First-principles data

N in an interstitial site of the (114) symmetric tilt grain boundary about [11̄0] in C11b MoSi₂ (most stable site, one solute atom per 0.81 nm²) was studied in r2SCAN, where its nearest Si neighbor distance of the N solute equals 1.74 Å, its Q_Bader(N solute) equals -2.61 e and its V_Voronoi of the N solute equals 9.4 Å^3.
Within r2SCAN, interstitial N at the coincidence interface of B20 CoSi(001) with N-terminated TiN(111) (most stable site, one solute atom per 1.15 nm², matched at 6:15 surface cells, rotated by 0°, TiN strained by 1.5% and -2.4%) (remark: an idealized interface, with no sites tried inside the TiN; may not be fully relaxed; the host has moments that may be an artifact; the interface was relaxed in a higher electronic state) is found to have a nearest Si neighbor distance of the N solute of 1.74 Å, a nearest Co neighbor distance of the N solute of 1.91 Å, a Q_Bader(N solute) of -2.02 e and a V_Voronoi of the N solute of 8.9 Å^3.
interstitial N at the (101) twin boundary in MnP-type NiSi (most stable site, one solute atom per 1.01 nm²) was studied in r2SCAN, where its nearest Si neighbor distance of the N solute equals 1.77 Å, its nearest Ni neighbor distance of the N solute equals 1.94 Å, its Q_Bader(N solute) equals -2.31 e and its V_Voronoi of the N solute equals 9.3 Å^3.
Within r2SCAN, N at the Cu(111)/β-Si₃N₄(0001) coincidence interface (most stable site, one solute atom per 0.50 nm², matched at 9:1 surface cells, rotated by 0°, Si3N4 strained by -0.3% and -0.3%) (remark: an idealized interface, with no sites tried inside the Si3N4) is found to have a nearest Si neighbor distance of the N solute of 1.74 Å, a nearest Cu neighbor distance of the N solute of 1.94 Å, a Q_Bader(N solute) of -1.66 e and a V_Voronoi of the N solute of 9.3 Å^3.